[WOCl(OH)3(H2O)]- (solvent: water) (distorted octahedral, doublet) was studied in ωB97M-V/SMD//B3LYP-D4 with no outer waters, where its WBI(W–Cl) equals 0.54, its W–oxo bond order (Wiberg) equals 1.73, its lowest W–hydroxide bond order (Wiberg) equals 0.66, its maximum W–OH Wiberg bond index equals 0.70 and its Wiberg bond index (WBI) of the W–water bond equals 0.15.